Calculated properties

| crystal | system | method | remark | result |
|---|---|---|---|---|
| adsorbed Si3H8 on a NiSi(111) surface terminated by nickel and silicon and already carrying 1.9 acetylacetonate ligands per square nanometer | 1.54 nm² cell, acac: acetylacetonate | rev-vdW-DF2 | this method missed its lab check on clean surfaces; an adsorbed state may be short-lived | adsorption energy ΔE_ads (exothermic negative) -0.52 eV |
| XeF2 adsorbed on Ge(100)-(2×1), with one OH and one H on each dimer, and every OH on the same side of the row | coverage 0.78 per nm², intact | r2SCAN+rVV10 | not checked against measurements; at best metastable, as a reacted form is lower in r2SCAN+rVV10 | adsorbate binding energy Eb (more negative = stronger binding) -0.47 eV |
| AlCl3 on Al-terminated Al3Ti(110) with 15.0 F atoms per nm² preadsorbed | 1.4 nm² cell | RPBE//rev-vdW-DF2 | the same calculation in rev-vdW-DF2 missed its lab check on clean surfaces; the surface itself rearranges; the layer rearranges into a lower form than its reference; an adsorbed state may be short-lived; may include a further rebuilding of the surface | adsorption energy ΔE_ads (exothermic negative) -0.40 eV |
| OH adsorbed on 4H-SiC(000-1), with one H on each top C atom | coverage 1.02 per nm², intact | RPBE-D3//r2SCAN+rVV10 | not checked against measurements; a bond of the surface opens | adsorbate binding energy Eb (more negative = stronger binding) -1.45 eV |
| WO2Cl on the Si-terminated tetragonal WSi2(112) surface at an initial O coverage of 12.9 atoms/nm² | 1.24 nm² cell | RPBE//rev-vdW-DF2 | the same calculation in rev-vdW-DF2 missed its lab check on clean surfaces; the surface itself rearranges; the layer rearranges into a higher form than its reference, and a lower one may exist; may include a further rebuilding of the surface | adsorption energy ΔE_ads (exothermic negative) -1.50 eV; coverage-induced change in adsorption energy from the clean surface (positive if weaker) 2.05 eV |
| W(NtBu)2(NMe2)2 adsorbed on bare GaAs(110) | coverage 0.55 per nm², intact | ωB97M-V//r2SCAN+rVV10 | the same calculation in r2SCAN+rVV10 missed its lab check | adsorbate binding energy Eb (more negative = stronger binding) -1.64 eV |
| MeOH adsorbate on a clean IrO2(110) surface | coverage 0.83 per nm², intact | RPBE | the same calculation in r2SCAN+rVV10 missed its lab check; the thin slab distorts | adsorbate binding energy Eb (more negative = stronger binding) -1.20 eV |
| TiI4 adsorbed on Al-terminated γ-TiAl(110) precovered with 3.7 CH3CH(CH2)CH3 per nm² | 1.37 nm² cell | r2SCAN+rVV10//rev-vdW-DF2 | the same calculation in rev-vdW-DF2 missed its lab check on clean surfaces; the surface itself rearranges; the energy of spin polarization is rev-vdW-DF2's; an adsorbed state may be short-lived; may include a further rebuilding of the surface; the slab's lower magnetic state isn't used | adsorption energy ΔE_ads (exothermic negative) -0.83 eV |
| chd adsorbed on Rh(111) precovered with 6.0 Cl per nm² | 1.01 nm² cell, chd: 1,3-cyclohexadiene | optB88-vdW//rev-vdW-DF2 | the same calculation in rev-vdW-DF2 missed its lab check on clean surfaces | adsorption energy ΔE_ads (exothermic negative) -1.22 eV; coverage-induced change in adsorption energy from the clean surface (positive if weaker) 1.09 eV |
| Al(CH3)3 on Me-amd-precovered Al/Sc-terminated Al3Sc(111) (2.5 Me-amd/nm²) | 2.03 nm² cell, Me-amd: N,N'-dimethylacetamidinate | optB88-vdW//rev-vdW-DF2 | the same calculation in rev-vdW-DF2 missed its lab check on clean surfaces; the layer rearranges into a higher form than its reference, and a lower one may exist | adsorption energy ΔE_ads (exothermic negative) -1.22 eV |
| Mo(C6H6)2 adsorbed on Si(100)-(2×1), with one OH and one H on each dimer, and every OH on the same side of the row | coverage 0.85 per nm², intact | HSE06-D3//r2SCAN+rVV10 | not checked against measurements; the surface is metastable, as it has a lower form | adsorbate binding energy Eb (more negative = stronger binding) -0.93 eV |
| Ir(hfac)(CO)2 adsorbed on Ir(111) precovered with 6.2 CH3 per nm² | 1.61 nm² cell, hfac: hexafluoroacetylacetonate | r2SCAN+rVV10//rev-vdW-DF2 | the same calculation in rev-vdW-DF2 missed its lab check on clean surfaces | adsorption energy ΔE_ads (exothermic negative) -2.44 eV; coverage-induced change in adsorption energy from the clean surface (positive if weaker) 1.17 eV |
| HI adsorbed on Ru(0001) precovered with 1.3 dmpd per nm² | 1.59 nm² cell, dmpd: 2,4-dimethylpentadienyl | RPBE//rev-vdW-DF2 | the same calculation in rev-vdW-DF2 missed its lab check on clean surfaces; an adsorbed state may be short-lived | adsorption energy ΔE_ads (exothermic negative) -0.09 eV |
| PH3(ads) on clean Cu(110) | coverage 0.93 per nm², intact | r2SCAN+rVV10 | this method missed its lab check | adsorbate binding energy Eb (more negative = stronger binding) -1.12 eV |
| CHF3 adsorbed on Si0.5Ge0.5(100) with OH on the Si and H on the Ge of each dimer, on alternate sides of the row | coverage 0.82 per nm², intact | ωB97M-V//r2SCAN+rVV10 | not checked against measurements; one random arrangement of the alloy | adsorbate binding energy Eb (more negative = stronger binding) -0.37 eV |
| CoCp2 adsorbed on W(110), with half a layer of O in threefold hollows (2×1) | coverage 0.88 per nm², intact | r2SCAN+rVV10 in VASP | not checked against measurements | adsorbate binding energy Eb (more negative = stronger binding) -1.36 eV |
| Ru(CO)5 adsorbed on the C2H5-precovered Al-terminated RuAl(100) surface (5.0 C2H5/nm²) | 1.61 nm² cell | r2SCAN+rVV10//rev-vdW-DF2 | the same calculation in rev-vdW-DF2 missed its lab check on clean surfaces | adsorption energy ΔE_ads (exothermic negative) -1.00 eV; coverage-induced change in adsorption energy from the clean surface (positive if weaker) 1.31 eV |
| TiF4 on the Si-terminated TiSi2(111) slab (Strukturbericht C54, initial Cl adatom density 10.3 per nm²) | 1.36 nm² cell | r2SCAN+rVV10//rev-vdW-DF2 | the same calculation in rev-vdW-DF2 missed its lab check on clean surfaces; the surface itself rearranges; the layer rearranges into a lower form than its reference; may include a further rebuilding of the surface | adsorption energy ΔE_ads (exothermic negative) -0.44 eV; coverage-induced change in adsorption energy from the clean surface (positive if weaker) -0.16 eV |
| WF6 adsorbed on fluorinated MgO(111), with 13.1 bridging F per nm² | coverage 1.09 per nm², intact | rev-vdW-DF2//r2SCAN+rVV10 | not checked against measurements | adsorbate binding energy Eb (more negative = stronger binding) -0.18 eV |
| atomic Cl adsorbed on Ni-terminated δ-Ni2Si(100) (axes b < a < c) precovered with 2.9 PF3 per nm² | 1.05 nm² cell | r2SCAN+rVV10//rev-vdW-DF2 | the same calculation in rev-vdW-DF2 missed its lab check on clean surfaces | adsorption energy ΔE_ads (exothermic negative) -3.57 eV; coverage-induced change in adsorption energy from the clean surface (positive if weaker) 0.11 eV |
| Hf(NMe2)4/Re(0001) | coverage 0.95 per nm², intact | vdW-DF2 | the same calculation in r2SCAN+rVV10 missed its lab check | adsorbate binding energy Eb (more negative = stronger binding) -1.67 eV |
| CoCp2 adsorbed on GaN(0001), with OH on three in four of the top Ga atoms and H2O on the rest | coverage 0.95 per nm², intact | rev-vdW-DF2//r2SCAN+rVV10 | not checked against measurements; the gap nearly closes, so it's sensitive to the cell and method; the slab has an unscreened polarization field; the surface is metastable, as it has a lower form | adsorbate binding energy Eb (more negative = stronger binding) -0.63 eV |
| SiCl4 on Si-terminated CoSi2(111) with 5.4 Co atoms per nm² preadsorbed | 1.12 nm² cell | optB88-vdW//rev-vdW-DF2 | the same calculation in rev-vdW-DF2 missed its lab check on clean surfaces | adsorption energy ΔE_ads (exothermic negative) -1.06 eV |
| Al(EtCp) adsorbed on Al-terminated NiAl(100) | - | RPBE//rev-vdW-DF2 | the same calculation in rev-vdW-DF2 missed its lab check; an adsorbate's ring lies on the surface, and has nearly left its metal | adsorption energy ΔE_ads (exothermic negative) -1.12 eV; ΔEf (vs. Al(s), CH4(g), H2(g)) 7.59 eV |